wurtzite gallium nitride (No. 186), Sc-Li pair (ScGa–LiGa), net spin 3 μB at charge +1 and 2 μB at charge 0 by HSE06 hybrid DFT (remark: the same atoms are lower as another defect; the spin is unsure; such values missed their lab check) -> 1D effective phonon energy ħΩ, charge +1, +1/0 CCD 32 meV, Franck–Condon energy EFC in final charge state 0, from the ground-state geometry of initial charge state +1 0.61 eV, S (q = 0, from the q = +1 geometry) 14, 1D effective phonon energy ħΩ, charge 0, +1/0 CCD 39 meV
InGaZnO4 (P2/m), W on In's site next to interstitial O, with its cations ordered, on the In site with 6 O neighbours at a mean 2.19 Å, net spin 1 μB at charge +2 and 0 μB at charge +1, in a metastable form at charge +1 by r2SCAN meta-GGA (remark: one charge is never the lowest (negative U); such values missed their lab check) -> 1D effective phonon energy ħΩ, charge +2, +2/+1 CCD 20 meV, Franck–Condon energy EFC in final charge state +1, from the ground-state geometry of initial charge state +2 1.22 eV, S (q = +1, from the q = +2 geometry) 45, 1D effective phonon energy ħΩ, charge +1, +2/+1 CCD 23 meV
zinc blende gallium arsenide, vacancy-Zn pair (VAs–ZnGa), net spin 1 μB at charge +1 and 0 μB at charge 0, in a metastable form at charge 0 by r2SCAN meta-GGA (remark: one charge is never the lowest (negative U); one vibration describes it poorly; one charge would lose its carrier to a band; such values missed their lab check) -> 1D effective phonon energy ħΩ, charge +1, +1/0 CCD 9 meV, S (q = 0, from the q = +1 geometry) 55, 1D effective phonon energy ħΩ, charge 0, +1/0 CCD 12 meV, PL FWHM (0 K, electron capture, initial charge +1) 0.14 eV
baddeleyite-type hafnium oxide, In-F pair (InHf–FO), on the O site with 3 Hf neighbours at a mean 2.08 Å, net spin 1 μB at charge +1 and 0 μB at charge 0 by HISS (remark: such values missed their lab check) -> 1D effective phonon energy ħΩ, charge +1, +1/0 CCD 28 meV, Franck–Condon energy EFC in final charge state 0, from the ground-state geometry of initial charge state +1 1.43 eV, S (q = 0, from the q = +1 geometry) 42, 1D effective phonon energy ħΩ, charge 0, +1/0 CCD 30 meV, PL FWHM (0 K, electron capture, initial charge +1) 0.55 eV
α-quartz silica, Ge-B pair (GeSi–BSi), net spin 2 μB at charge +1 and 1 μB at charge 0, in a metastable form at charge 0 by HSE06 hybrid DFT (remark: such values missed their lab check) -> 1D effective phonon energy ħΩ, charge +1, +1/0 CCD 28 meV, Franck–Condon energy EFC in final charge state 0, from the ground-state geometry of initial charge state +1 1.35 eV, S (q = 0, from the q = +1 geometry) 33, 1D effective phonon energy ħΩ, charge 0, +1/0 CCD 34 meV